At the DFT (r2SCAN) level, the (0001) surface of PtIn (P6/mmm) shows a surface energy σ of 1.1 J/m2.
At the r2SCAN+rVV10 level, a (10-13)-oriented surface of Ge<sub>2</sub>Te<sub>3</sub> (P-31m, no. 162) shows a surface energy σ of 0.3 J/m2.
According to DFT (r2SCAN), a (10-12)-oriented surface of HfW<sub>7</sub>N<sub>12</sub> (P-31m, no. 162) has a surface energy σ of 2.1 J/m2.
According to DFT (r2SCAN), a (110)-oriented surface of Y<sub>3</sub>As<sub>2</sub>O (P4/nmm, no. 129) has a surface energy σ of 0.8 J/m2.
According to DFT (r2SCAN), a (-111)-oriented surface of Zr<sub>7</sub>Sn<sub>15</sub>TaMoO<sub>48</sub> (P1, no. 1) has a surface energy σ of 1.2 J/m2.
According to r2SCAN+rVV10, a (10-17)-oriented surface of Li<sub>2</sub>CaMg<sub>2</sub>GeTe<sub>2</sub> (R-3m, no. 166) has a surface energy σ of 0.6 J/m2.
At the DFT (r2SCAN) level, a (100)-oriented surface of Sr<sub>3</sub>LaTi<sub>4</sub>O<sub>12</sub> (Im-3, no. 204) shows a surface energy σ of 1.3 J/m2.
According to r2SCAN+D4, the (20-1) surface of Sb2AsSe2 (C2/m) has a surface energy σ of 0.2 J/m2.
According to DFT (r2SCAN), a (101)-oriented surface of Ru<sub>2</sub>ZrGa (P4/mmm, no. 123) has a surface energy σ of 2.3 J/m2.
At the DFT (r2SCAN) level, a (510)-oriented surface of Be<sub>2</sub>GaSi<sub>2</sub>N<sub>5</sub> (C222<sub>1</sub>, no. 20) shows a surface energy σ of 2.6 J/m2.
At the DFT-PBEsol level, a (10-12)-oriented surface of Zr<sub>4</sub>SnB<sub>2</sub>N<sub>2</sub> (P6<sub>3</sub>mc, no. 186) shows a surface energy σ of 2.2 J/m2.
According to DFT (r2SCAN), a (01-15)-oriented surface of Ta<sub>2</sub>B<sub>2</sub>C (R-3m, no. 166) has a surface energy σ of 1.8 J/m2.
According to DFT (r2SCAN), a (111)-oriented surface of Rh<sub>3</sub>Sn (Pm-3m, no. 221) has a surface energy σ of 1.4 J/m2.
According to DFT (r2SCAN), a (110)-oriented surface of CaCu<sub>2</sub>Sn (Fm-3m, no. 225) has a surface energy σ of 0.8 J/m2.
At the r2SCAN+rVV10 level, a (130)-oriented surface of Sc<sub>3</sub>RuBr<sub>4</sub> (I4/m, no. 87) shows a surface energy σ of 0.2 J/m2.
According to DFT (r2SCAN), the (101) surface of L10 PdZn (P4/mmm) has a surface energy σ of 1.3 J/m2.